Calculated properties

Q: What does RPBE on r2SCAN geometries give for hafnium diffusion via vacancies in purple gold in Fm-3m, No. 225 (replacing aluminum, with an aluminum-site vacancy as its partner) (remark: the same calculation in r2SCAN missed its lab check)?
A: The activation energy of diffusion at a fixed vacancy concentration is 0.71 eV.

Q: What does HISS give for N on O's site in HfSiO4 in I41/amd (net spin 0 μB at charge +1 and 1 μB at charge 0) (remark: one charge is never the lowest (negative U); the same atoms are lower as another defect; the spin is unsure; this method missed its lab check)?
A: The transition level above valence band (+1/0) is 1.86 eV and the transition level below conduction band (+1/0) is 6.34 eV.

Task: estimate the r2SCAN+rVV10 result for an α-In2Se3-type monolayer of AlInSeTe2 with Te-Al-Se-In-Te stacking from the bottom (uniform polarization switching at frozen lattice from the bottom-fourfold, top-sixfold state, s is the path length over every atom, polar form with fourfold metal below) (remark: not checked against measurements).
Answer: electrostatic potential step at s = 4.61 Å (vacuum above minus below) 1.32 V

Q: What does PBEsol on HSE06 geometries give for a substitutional iridium impurity at the zirconium site in monoclinic zirconium dioxide (charge +2, spin 3/2, about C1 symmetry, nucleus: Zr with 7 O at 2.03 to 2.42 Å, 3.4 Å from the atom with the most spin)?
A: The net spin on the atom (in its Voronoi cell) is 0.008 electrons.

Task: estimate the self-consistent HSE06 on r2SCAN+rVV10 geometries result for a polar orthorhombic HfO2(001) thin film (space group Pca2_1) with silicon-terminated CoSi2(001) top and bottom electrodes shorted together (8 cation planes in the film, lattice mismatch taken up by straining the CaF2-type CoSi2, sharp-interface monodomain model, polarization relative to the cubic fluorite parent) (remark: not checked against measurements; the electrode is strained by up to 5.6%; a hybrid is unreliable in the metal).
Answer: out-of-plane electric field in the film (negative if it opposes the polarization) -0.1 MV/cm

Task: estimate the r2SCAN+rVV10 result for an O atom (bonded to S, and to Si of the surface; one of 2 alike) of intact adsorbed SO2 on bare NiSi(010), in the setting Pnma, whose b is the shortest axis (coverage 0.89 per nm²) (remark: the thin slab distorts; the surface is metastable, as it has a lower form).
Answer: bond length O-S 1.62 Å, bond length O-Si (to the surface) 1.72 Å and height above the adsorbate-free surface's top heavy atom 1.6 Å

Task: estimate the DD-PBE0 on r2SCAN geometries result for an excess Ca atom dissolved in P-doped SiO2 glass with P:Si of 1:8 (q = +1, midgap Fermi level, mean over the most stable site in each supercell) (remark: not checked against measurements; the glass is a bond-switching model; charge or spin leaves the guest in some cells).
Answer: solution energy (against a free Ca atom) -3.57 eV

Q: What does rev-vdW-DF2//r2SCAN+rVV10 give for the removal of one surface atom as Ir(g) on initially unpassivated iridium (100) surface with oxygen adsorbed to an areal density of 3.4 atoms/nm² (in-plane supercell area: 1.18 nm2) (remark: not checked against measurements; an upper bound)?
A: The removal energy (at the easiest site found, with any ligands taken from the surface) is 8.81 eV.

Q: What does ωB97M-V/SMD//B3LYP-D4 give for the wet-etch hydrolysis of the Si-N bond in the nitride cluster model SiF3-N(SiH3)2 of silicon nitride by water with acetic acid help (extra explicit waters: 3, etchant: 1 M, mechanism: associative) (remark: this method missed its lab check)?
A: The electronic energy of the third intermediate relative to the separated reactants (adduct) is -62.9 kJ/mol, the electronic energy of the fourth transition state relative to the separated reactants (Si-N breaks) is -56.4 kJ/mol and the electronic energy of the product complex relative to the separated reactants is -80.8 kJ/mol.

Q: What does harmonic transition-state theory on rev-vdW-DF2 give for the reaction PH* → H* + P* on Al/Cu-terminated η2-CuAl(001) (axes b < c < a) (remark: this method missed its lab check on barriers)?
A: The log10 of the forward rate constant in s⁻¹ (200 °C) is 8.5, the log10 of the forward rate constant in s⁻¹ (300 °C) is 9.3, the log10 of the forward rate constant in s⁻¹ (400 °C) is 9.9 and the log10 of the backward rate constant in s⁻¹ (300 °C, per site at unit coverages) is 4.9.

Q: What does r2SCAN meta-GGA give for a Ga atom (bonded to 4 O at 1.82 to 1.87 Å) (the higher in coupling of 2 such) in amorphous multicomponent oxide with In, Ga and Zn cations in a mole ratio of 2:3:1 (quenched sample no. 5, free of defects) (remark: such values missed their lab check; a learned potential made the glass)?
A: The quadrupole coupling C_Q of ⁷¹Ga is 7.4 MHz and the field-gradient asymmetry η is 0.45.

Task: estimate the rev-vdW-DF2 result for cyclo-CCH2CH2CHCCH2CHCH_ads at the Rh(100) surface.
Answer: net Bader charge on the adsorbate -0.40 e, work function change on adsorption (one adsorbate per 1.16 nm²) -0.98 eV and highest harmonic wavenumber of the adsorbate 3009 cm-1

Q: What does G₀W₀@r2SCAN + r2SCAN relaxation energies give for a substitutional bismuth impurity at the selenium site in Zn4SeS3 in P-43m, No. 215 (ordered phase of the alloy) (remark: spin-orbit coupling matters here, and is left out; the host's gap may be too narrow; not converged with the cell's size; not checked against measurements)?
A: The transition level above valence band (0/-1) is 1.76 eV.

Task: estimate the r2SCAN meta-GGA result for a Zn atom (bonded to 4 O; 2.66 Å from the defect) at interstitial H (charge +1; as a hydroxyl; nearest metals Zn at 2.4 Å, Ga at 2.4 Å, Zn at 2.5 Å, Zn at 2.7 Å and Ga at 2.9 Å) in amorphous gallium zinc oxide with an atomic Ga:Zn ratio of 1:2 (remark: such values missed their lab check; a learned potential made the glass).
Answer: quadrupole coupling C_Q of ⁶⁷Zn 24.5 MHz and field-gradient asymmetry η 0.62

Q: What does r2SCAN meta-GGA give for an O atom (bonded to 2 In and 1 Ga; 3.07 Å from the defect) at interstitial H (charge -1; as H on metal; nearest metals Ga at 1.6 Å, Ga at 2.9 Å, In at 2.9 Å, In at 3.0 Å and Ga at 3.2 Å) in amorphous indium gallium oxide with an atomic In:Ga ratio of 3:1 (remark: not checked against measurements; a learned potential made the glass; usually not the lowest form at this charge; without the cell's charged background, about 0.2 eV higher per unit of positive charge; with the core hole its sign may differ)?
A: The initial-state O 1s binding-energy shift (relative to its element's mean in the defect-free film) is -0.30 eV and the initial-state O 1s binding-energy shift (relative to the same atom without the defect) is -0.05 eV.

Q: What does ωB97M-V/SMD//B3LYP-D4 give for TS1 for aqueous NH3-assisted Si–Ge hydrolysis of the SiGe model cluster Si(GeH3)3-GeH3 (3 further explicit waters, etchant at 1 mol/L, associative path; at this point: Si-O forms and H transfer)?
A: The Si-Ge Wiberg bond order (bond to the leaving group) is 0.96, the intrinsic atomic orbital charge on the central Si is 0.20 e, the intrinsic atomic orbital charge on the leaving Ge is 0.24 e and the Si-O Wiberg bond order (forming bond) is 0.19.